Simulation summary

AuSc3O6 (P-1) | r2SCAN+rVV10 | volume per atom: 11.4 Å^3/atom
Cd1 Cs2 Se2 (Ibam) | rev-vdW-DF2 | enthalpy of formation: -1.05 eV atom⁻¹
Au1 Ga1 K2 (P4/nmm) | r2SCAN+rVV10 | enthalpy of formation: -0.18 eV atom⁻¹
P1 Si2 Sr5 (I4/mcm) | DFT (r2SCAN) (remark: the magnetic order is undecided) | site magnetic moment (max.): 0.05 μ_B | Js: 0.05 T | absolute DOS spin polarization at EF: 22 %
Hg8 Ni1 Te12 Zn3 (P1) | r2SCAN+rVV10 | bulk elastic modulus: 45 GPa
Gd1 H3 Ni1 O7 S1 (Pnma) | r2SCAN+U | enthalpy of formation: -1.91 eV atom⁻¹
O1 Pb1 Zr3 (Cmcm), He_i | DFT (r2SCAN) | interstitial helium binding energy: -2.62 eV | relaxation volume of one He interstitial: 8.8 Å^3 | change in total magnetic moment of the cell on adding one He atom: 0.00 μ_B
BiGa7Nb8O32 (P1), no spin | r2SCANh | crystal density: 5.31 g/cm³
Al3 Cu1 Dy1 (I4mm) | DFT (r2SCAN) | bulk elastic modulus: 96 GPa
ZnBeTe2 (P-4m2) | r2SCAN with spin-orbit coupling | energy separation between the valence-band maximum and the split-off band in r2SCAN: 0.886 eV | r²SCAN spin-splitting energy ΔE at the VBM: 0.000 meV | linear-in-k spin-splitting parameter of the valence band edge from r²SCAN: 0.03 eV Å | Rashba contribution to the spin texture at the valence band edge (r2SCAN): 0.00 % | CB-edge spin splitting Δc from r2SCAN: 0.000 meV
pyrochlore Y2Cr2O7 | DFT (r2SCAN) | crystal density: 5.33 g/cm³ | energy relative to competing phases: 38 meV atom⁻¹ | cohesive energy: 6.16 eV atom⁻¹
Be1 Ge1 N2 (Pmc21) | DFT (r2SCAN) | magnetic moment per atom: 0.00 Bohr magnetons per atom